Crystal; Case; Functional; Remark; Energy of the transition state less that on the clean surface, both relative to the gas [eV]
reaction Ru(Me-amd)2(CO)2* → Ru(CH3NC(CH3)NCH2)(Me-amd)(CO)2* + H* on Ru(0001) precovered with 1.3 Me-amd per nm²; 1.59 nm² cell, Me-amd: N,N'-dimethylacetamidinate; r²SCAN+rVV10//rev-vdW-DF2; "the same calculation in rev-vdW-DF2 missed its lab check on clean surfaces' barriers; the search may have missed a lower arrangement of the layer; the clean surface was searched harder than the layer"; 0.56
reaction Ir(EtCp)(chd)* → Ir(EtCp)* + chd* on Ir(111) precovered with 5.6 CO per nm²; 1.61 nm² cell, chd: 1,3-cyclohexadiene; RPBE//rev-vdW-DF2; "the barrier may be too high, as the path starts above the reactants' lowest state; the clean surface's value is doubtful; DFT didn't follow the whole path"; 1.49